Computed values

Calculations on a two-dimensional crystal of tetragonal CuO2Sn in P4mm (1-layer) with optB86b-vdW (remark: doubtful) yield a work function of 5.4 eV.
With DFT (r2SCAN), we obtain for a two-dimensional crystal of SbSe4Ta a work function of 5.5 eV.
With DFT-PBE, we obtain for the (100) surface plane of monoclinic MoSi4W in C2/m (15.8 Å thin film) a work function of 4.5 eV.
Calculations on the (11-20) surface plane of rhombohedral NiRu in R-3m (5.2 Å thin film) with DFT (r2SCAN) yield a work function of 4.6 eV.
With DFT-PBE, we obtain for the (100) surface plane of monoclinic AsCoP in P2_1 (10.4 Å thin film) a work function of 4.9 eV.
Calculations on the (001) surface plane of orthorhombic MnP (5.9 Å thin film) with DFT-PBE yield a work function of 5.0 eV.
With r2SCAN+SOC, we obtain for the (100) surface plane of tetragonal Cu2Se2Tl in I4/mmm (3.8 Å thin film) a work function of 5.0 eV.
Calculations on the (0001) surface plane of hexagonal Sn in P6_3/mmc (hydrogen-terminated film, 23.0 Å thick) with rVV10 yield a work function of 4.8 eV.
With RPBE, we obtain for a (10-10) slab of CuSn (approximately 11 Å thick, with Al on the outermost Sn sites) a work function of 4.0 eV.
With DFT-PBEsol, we obtain for the (110) surface plane of cubic AlMoTi2 in Fm-3m (6.7 Å thin film) a work function of 4.5 eV.
Calculations on the (010) surface of Ni2SiGe in Pmc21 (11.5 Å film) with RPBE yield a work function of 4.2 eV.
Calculations on a (001) film of SrSi2 (about 8 Å thick) with DFT (LDA) yield a work function of 3.8 eV.
With DFT-PBEsol, we obtain for the (010) surface plane of orthorhombic AsNb2P in Imm2 (5.1 Å thin film) a work function of 4.5 eV.
Calculations on the (11-20) surface plane of beta-B2Mo in R-3m (7.5 Å thin film) with DFT (r2SCAN) yield a work function of 4.8 eV.
With DFT (LDA), we obtain for the (010) surface of TiTaSi4 in Amm2 (5.3 Å film) a work function of 4.6 eV.
Experiment gives Cd (hcp, P63/mmc) a work function of 4.08 eV. Calculations on the (001) surface plane of tetragonal Cd in I4/mmm (7.2 Å thin film) with DFT (LDA) (remark: doubtful) yield a work function of 4.3 eV.